Calculations on Pt(Si) in beta-carborundum (3C polytype, charge +1, spin 1/2, about C1 symmetry, nucleus: Pt with 4 C at 2.01 to 2.03 Å, part of the defect and with the most spin) with PBEsol on HSE06 geometries (remark: transition-metal guests' couplings missed their lab check; the orbital term is left out, and may be large) yield an anisotropic ¹⁹⁵Pt hyperfine coupling constant b (A∥ = a + 2b) of 230 MHz.